First-principles data

- tetragonal (P42/nmc) Hf0.5Zr0.5O2 with Y on 12.5% of the cation sites and Mo on 6.25% of the cation sites, stress-free, one quasi-random Hf13Zr13Y4Mo2O64 cell: r²SCAN+rVV10 (remark: the tetragonal cell is distorted, and is tetragonal only on average) effective coordination number of Y 7.6, mean bond length of Y 2.304 Å, effective coordination number of Hf 6.6, mean bond length of Hf 2.137 Å, effective coordination number of Zr 6.9, mean bond length of Zr 2.160 Å
- Y-doped antipolar Pbca HfO2 (Y on 12.5% of cation sites, compensating vacancies on 3.12% of O sites) with the dopants filling adjacent cation planes normal to the polar-phase c axis one after another, Hf28Y4O62 cell at its equilibrium lattice parameters: r²SCAN+rVV10 effective coordination number of Y 6.7, mean bond length of Y 2.299 Å, effective coordination number of Hf 6.6, mean bond length of Hf 2.127 Å, effective coordination number of O 3.4, mean bond length of O 2.139 Å
- polar orthorhombic (Pca21) ZrO2 with Y on 6.25% of the cation sites and Mo on 3.12% of the cation sites, 0 GPa, Zr29Y2MoO64 quasirandom supercell, single configuration: r²SCAN+rVV10 effective coordination number of Y 6.7, mean bond length of Y 2.263 Å, effective coordination number of Zr 6.7, mean bond length of Zr 2.145 Å, effective coordination number of Mo 5.8, mean bond length of Mo 1.947 Å